First-principles data

crystal, system, theory, remark, quadrupole coupling C_Q of ²H [MHz], field-gradient asymmetry η
amorphous InGaZnO4 of low density (4.75 g/cm³), "H atom (neighbours Ga at 1.62 Å (which has 3 O), Zn at 1.88 Å (3 O); nearest O at 2.55 and 2.59 Å) at an O vacancy holding two H (charge 0; as two H on metals; the missing O was bonded to 2 In, 1 Ga and 1 Zn; nearest metals In at 2.0 Å, Ga at 2.3 Å, In at 2.5 Å, Zn at 2.5 Å and Zn at 3.4 Å)", HSE06 on r2SCAN geometries, "such values missed their lab check, which had only other elements; a learned potential made the glass", 0.068, 0.20